Computed values

tetragonal Y$_2$CuO$_2$ (I4/mmm) by MACE-MPA-0 (machine-learned potential) -> lowest q = 0 optical phonon frequency ν$_{opt}$ (minus sign if imaginary) 45.74 1/cm
tetragonal ordered MgS$_{0.4}$Te$_{0.6}$ (I$\bar{4}$m2), +1.8% shear strain between [110] and [001] by r2SCAN -> lowest q = 0 optical phonon frequency ν$_{opt}$ (minus sign if imaginary) 43.95 1/cm, average high-frequency dielectric constant 4.647, mean long-wavelength refractive index 2.156
monoclinic Zn$_5$S$_2$SeTe$_2$ (Cm) by PBEsol -> lowest q = 0 optical phonon frequency ν$_{opt}$ (minus sign if imaginary) 48.67 1/cm
monoclinic Na$_2$MgZrSe$_4$ (P2/m), +1% biaxial strain in the (010) plane, other dimensions held by PBEsol -> lowest q = 0 optical phonon frequency ν$_{opt}$ (minus sign if imaginary) 46.16 1/cm
orthorhombic CS$_2$ (Cmce), at 1.5 GPa by r2SCAN+D3(BJ) -> lowest q = 0 optical phonon frequency ν$_{opt}$ (minus sign if imaginary) 56.14 1/cm
CuHg2GaSe4 (I-4), +0.75% shear strain between [110] and [001] by PBEsol -> lowest q = 0 optical phonon frequency ν$_{opt}$ (minus sign if imaginary) 29.65 1/cm
monoclinic ReSeTe (Pm) by HSE06+D3(BJ) -> lowest q = 0 optical phonon frequency ν$_{opt}$ (minus sign if imaginary) 105.7 1/cm
tetragonal HfZrRu$_2$Sb$_2$ (P$\bar{4}$m2) by PBEsol -> lowest q = 0 optical phonon frequency ν$_{opt}$ (minus sign if imaginary) 92.25 1/cm